First-principles data

ZnInAlTe4 (space group No. 10) was studied in AMSET (on HSE06's bands), where its mobility of electrons in the photodiode equals 45.2 cm²/(V s) and its mobility of holes in the photodiode equals 29.4 cm²/(V s).

Within AMSET (on HSE06's bands), Sb4Se3S3 (space group No. 11) is found to have a mobility of electrons in the photodiode of 35.2 cm²/(V s) and a mobility of holes in the photodiode of 10.1 cm²/(V s).

Within AMSET (on HSE06's bands), CuHg2AlS4 (space group No. 82) (wavelength: 940, thickness: 600, diameter: 5, bias: 1.2, gap: HSE06, bands: hse06, shift: -0.11) (remark: with an input set by hand) is found to have a mobility of electrons in the photodiode of 176.0 cm²/(V s) and a mobility of holes in the photodiode of 11.4 cm²/(V s).

PbYCuS3 (space group No. 62) was studied in AMSET (on r²SCAN's bands), where its mobility of electrons in the photodiode equals 4.6 cm²/(V s) and its mobility of holes in the photodiode equals 3.2 cm²/(V s).

Within AMSET (on HSE06's bands), AgCuCdSnS4 (space group No. 82) is found to have a mobility of electrons in the photodiode of 523.8 cm²/(V s) and a mobility of holes in the photodiode of 40.4 cm²/(V s).

half-Heusler ScRhTe (wavelength: 355, thickness: 2000, diameter: 50, bias: 3, gap: HSE06, bands: hse06) was studied in AMSET (on HSE06's bands), where its mobility of electrons in the photodiode equals 153.8 cm²/(V s) and its mobility of holes in the photodiode equals 348.8 cm²/(V s).

Zn2GeS4 (space group No. 121) was studied in AMSET (on r²SCAN's bands), where its mobility of electrons in the photodiode equals 123.1 cm²/(V s) and its mobility of holes in the photodiode equals 11.9 cm²/(V s).

Within AMSET (on r²SCAN's bands), Dy3GaO6 (space group No. 36) (wavelength: 213, thickness: 1200, diameter: 40, bias: 3, gap: G0W0, bands: semilocal) is found to have a mobility of electrons in the photodiode of 75.2 cm²/(V s) and a mobility of holes in the photodiode of 7.2 cm²/(V s).

ScSbS3 (space group Pnma) (wavelength: 405, thickness: 400, diameter: 20, bias: 0.8, gap: HSE06, bands: semilocal) was studied in AMSET (on r²SCAN's bands), where its mobility of electrons in the photodiode equals 31.8 cm²/(V s) and its mobility of holes in the photodiode equals 10.9 cm²/(V s).

chalcopyrite AgAlSe2 (space group I-42d) was studied in AMSET (on r²SCAN's bands), where its mobility of electrons in the photodiode equals 312.4 cm²/(V s) and its mobility of holes in the photodiode equals 15.3 cm²/(V s).

SrGe(BO3)2 (space group No. 148) was studied in AMSET (on r²SCAN's bands), where its mobility of electrons in the photodiode equals 7.5 cm²/(V s) and its mobility of holes in the photodiode equals 1.2 cm²/(V s).

Within AMSET (on r²SCAN's bands), ScGaO3 (space group No. 185) (wavelength: 193, thickness: 2000, diameter: 50, bias: 3, gap: G0W0, bands: semilocal) is found to have a mobility of electrons in the photodiode of 153.7 cm²/(V s) and a mobility of holes in the photodiode of 12.4 cm²/(V s).

Within AMSET (on HSE06's bands), SrAu2GeS4 (space group No. 23) is found to have a mobility of electrons in the photodiode of 35.1 cm²/(V s) and a mobility of holes in the photodiode of 15.3 cm²/(V s).

Within AMSET (on r²SCAN's bands), SrCaPb2O6 (space group No. 26) (wavelength: 248, thickness: 2000, diameter: 50, bias: 3, gap: HSE06, bands: semilocal) is found to have a mobility of electrons in the photodiode of 33.9 cm²/(V s) and a mobility of holes in the photodiode of 7.8 cm²/(V s).

Within AMSET (on r²SCAN's bands), Ca4SbBr5 (space group No. 12) is found to have a mobility of electrons in the photodiode of 18.2 cm²/(V s) and a mobility of holes in the photodiode of 9.3 cm²/(V s).

orthorhombic magnesium germanium nitride (space group No. 33) (wavelength: 355, thickness: 2000, diameter: 50, bias: 3, gap: HSE06, bands: hse06) was studied in AMSET (on HSE06's bands), where its mobility of electrons in the photodiode equals 632.1 cm²/(V s) and its mobility of holes in the photodiode equals 67.5 cm²/(V s).

spinel magnesium orthogermanate was studied in AMSET (on r²SCAN's bands), where its mobility of electrons in the photodiode equals 242.4 cm²/(V s) and its mobility of holes in the photodiode equals 11.0 cm²/(V s).

Sr(NO3)2 (strontium nitrate) (space group No. 205) was studied in AMSET (on r²SCAN's bands), where its mobility of electrons in the photodiode equals 0.1 cm²/(V s) and its mobility of holes in the photodiode equals 0.2 cm²/(V s).

BaSbSe2F (space group P-1) was studied in AMSET (on HSE06's bands), where its mobility of electrons in the photodiode equals 27.1 cm²/(V s) and its mobility of holes in the photodiode equals 2.4 cm²/(V s).

Bi2MgSe4 (space group No. 166) was studied in AMSET (on HSE06's bands), where its mobility of electrons in the photodiode equals 158.1 cm²/(V s) and its mobility of holes in the photodiode equals 52.1 cm²/(V s).

Within AMSET (on r²SCAN's bands), Ca2Al2O5 (space group Ima2) is found to have a mobility of electrons in the photodiode of 69.5 cm²/(V s) and a mobility of holes in the photodiode of 14.7 cm²/(V s).

Within AMSET (on r²SCAN's bands), Mg2Te3O8 (space group C2/c) is found to have a mobility of electrons in the photodiode of 4.2 cm²/(V s) and a mobility of holes in the photodiode of 6.5 cm²/(V s).

Within AMSET (on HSE06's bands), KSb2Se4 (space group P-1) is found to have a mobility of electrons in the photodiode of 22.0 cm²/(V s) and a mobility of holes in the photodiode of 13.7 cm²/(V s).

monazite lanthanum phosphate (wavelength: 193, thickness: 1000, diameter: 30, bias: 2, gap: HSE06, bands: hse06) was studied in AMSET (on HSE06's bands), where its mobility of electrons in the photodiode equals 1.2 cm²/(V s) and its mobility of holes in the photodiode equals 1.6 cm²/(V s).